Computed values

ZnC6H2O4N2·2H2O [#2] was studied in r2SCAN+rVV10, where its number of electrons in occupied 3d states per Zn atom equals 10, its band center ε_3d − E_VBM of occupied Zn states equals -3.91 eV, its number of electrons in occupied 2p states per C atom equals 2.3, its band center ε_2p − E_VBM of occupied C states equals -5.60 eV, its number of electrons in occupied 2p states per O atom equals 4.8 and its band center ε_2p − E_VBM of occupied O states equals -3.30 eV.
Tl2Sn2S5 [#15] was studied in r2SCAN+rVV10, where its number of electrons in occupied 6s states per Tl atom equals 1.9, its band center ε_6s − E_VBM of occupied Tl states equals -3.79 eV, its number of electrons in occupied 6p states per Tl atom equals 0.9, its number of electrons in occupied 5s states per Sn atom equals 1.2, its band center ε_5s − E_VBM of occupied Sn states equals -8.05 eV and its number of electrons in occupied 5p states per Sn atom equals 2.0.
Within r²SCAN, Hf2Pd3Cu4 [#12] is found to have a number of electrons in occupied 5d states per Hf atom of 3.1, an occupied Hf 5d band center relative to the Fermi level of -3.15 eV, a number of electrons in occupied 4d states per Pd atom of 9.3, an occupied Pd 4d band center relative to the Fermi level of -3.75 eV, a number of electrons in occupied 3d states per Cu atom of 9.7 and an occupied Cu 3d band center relative to the Fermi level of -3.19 eV.
NaCl-type ErSb was studied in r2SCAN+rVV10, where its number of electrons in occupied 5d states per Er atom equals 2.0, its number of electrons in occupied 5s states per Sb atom equals 1.5, its occupied Sb 5s band center relative to the Fermi level equals -9.24 eV, its number of electrons in occupied 5p states per Sb atom equals 3.9 and its occupied Sb 5p band center relative to the Fermi level equals -2.37 eV.
WAs2 [#12] was studied in r²SCAN, where its number of electrons in occupied 5d states per W atom equals 5.2, its occupied W 5d band center relative to the Fermi level equals -3.38 eV, its number of electrons in occupied 4s states per As atom equals 1.6, its occupied As 4s band center relative to the Fermi level equals -11.96 eV, its number of electrons in occupied 4p states per As atom equals 3.4 and its occupied As 4p band center relative to the Fermi level equals -4.59 eV.
C30H32N2O8 [#2] was studied in r2SCAN+rVV10, where its number of electrons in occupied 2p states per C atom equals 2.7, its band center ε_2p − E_VBM of occupied C states equals -5.62 eV, its number of electrons in occupied 1s states per H atom equals 0.6, its band center ε_1s − E_VBM of occupied H states equals -6.01 eV, its number of electrons in occupied 2p states per O atom equals 4.3 and its band center ε_2p − E_VBM of occupied O states equals -4.93 eV.
Within r2SCAN+rVV10, WMoS4 [P-3m1] is found to have a number of electrons in occupied 5d states per W atom of 4.9, a number of electrons in occupied 4d states per Mo atom of 5.1, a band center ε_4d − E_VBM of occupied Mo states of -3.80 eV, a number of electrons in occupied 3p states per S atom of 4.3 and a band center ε_3p − E_VBM of occupied S states of -4.10 eV.
Y2Co2Ge3 [#63] was studied in r²SCAN, where its number of electrons in occupied 4p states per Ge atom equals 3.0 and its occupied Ge 4p band center relative to the Fermi level equals -3.34 eV.
Within r2SCAN+U, Li4Ni3SnO8 [C2/m] is found to have a number of electrons in occupied 3d states per Ni atom of 8.1, a band center ε_3d − E_VBM of occupied Ni states of -3.41 eV, a number of electrons in occupied 5s states per Sn atom of 0.6, a band center ε_5s − E_VBM of occupied Sn states of -6.95 eV, a number of electrons in occupied 5p states per Sn atom of 0.9 and a band center ε_5p − E_VBM of occupied Sn states of -4.84 eV.
Within r²SCAN, ScZrPt4Si2 [Amm2] is found to have a number of electrons in occupied 3d states per Sc atom of 1.9, an occupied Sc 3d band center relative to the Fermi level of -2.74 eV, a number of electrons in occupied 4d states per Zr atom of 3.0, an occupied Zr 4d band center relative to the Fermi level of -3.12 eV, a number of electrons in occupied 5d states per Pt atom of 8.9 and an occupied Pt 5d band center relative to the Fermi level of -4.28 eV.
Cs2LiNiCl6 [#164] was studied in r2SCAN+U+rVV10, where its number of electrons in occupied 5p states per Cs atom equals 6.0, its occupied Cs 5p band center relative to the Fermi level equals -6.10 eV, its number of electrons in occupied 3d states per Ni atom equals 8.2, its occupied Ni 3d band center relative to the Fermi level equals -3.39 eV, its number of electrons in occupied 3p states per Cl atom equals 5.6 and its occupied Cl 3p band center relative to the Fermi level equals -1.62 eV.
Cr(SO4)2Cl [#12] was studied in r2SCAN+U+rVV10, where its number of electrons in occupied 3d states per Cr atom equals 4.0, its occupied Cr 3d band center relative to the Fermi level equals -3.06 eV, its number of electrons in occupied 3p states per S atom equals 1.2, its occupied S 3p band center relative to the Fermi level equals -6.67 eV, its number of electrons in occupied 3p states per Cl atom equals 4.9 and its occupied Cl 3p band center relative to the Fermi level equals -1.08 eV.